Simulation summary

interstitial H near the interface of Si3N4 on the polar faces of GaN, 2.7 Å into the amorphous Si3N4 from interface 1, the Ga face, (0001), of GaN against Si3N4, bonded to 1 N at charge +2, bonded to 1 Si at charge -1
functional: TASK
remark: one site in one model; shallow levels aren't counted; the defect moves or rebonds away from this site; its depth differs with its charge
q(E_F = E_VBM), GaN: 1 e
thermodynamically stable charge state at E_F = E_CBM in GaN: -1 e

Ga vacancy with added 2 H near the interface of pseudomorphic Al0.25Ga0.75N on GaN(0001), 4.2 Å into the Al0.25Ga0.75N from interface 1, the Ga face, (0001), of GaN against Al0.25Ga0.75N
functional: r2SCAN meta-GGA
remark: one site in one model; shallow levels aren't counted; a broken-symmetry spin state
q(E_F = E_VBM), GaN: 1 e
thermodynamically stable charge state at E_F = E_CBM in GaN: -1 e

N_O centre near the interface of Al2O3-capped GaN(0001), a-Al2O3/GaN(0001) (Ga face) interface 1, site in the a-Al2O3 0.8 Å from the interface, 2 Al + 1 Ga neighbours
functional: HISS
remark: one site in one model; shallow levels aren't counted
q(E_F = E_VBM), GaN: 1 e
thermodynamically stable charge state at E_F = E_CBM in GaN: -1 e

nitrogen vacancy near the HfO2/GaN(0001) interface, depth 4.1 Å in GaN, interface 1 = Ga-polar (0001) GaN meeting HfO2, 4 Ga nearest neighbours
functional: HSE06 hybrid DFT
remark: one site in one model; shallow levels aren't counted
q(E_F = E_VBM), GaN: 3 e
thermodynamically stable charge state at E_F = E_CBM in GaN: -1 e

Al vacancy near the heterointerface of Al0.5Ga0.5N grown pseudomorphically on GaN(0001), in Al0.5Ga0.5N, 3.5 Å from interface 2 (GaN (000-1), N face, against Al0.5Ga0.5N), 4 N neighbours
functional: TASK
remark: one site in one model; shallow levels aren't counted
q(E_F = E_VBM), GaN: 0.00 e
thermodynamically stable charge state at E_F = E_CBM in GaN: -3 e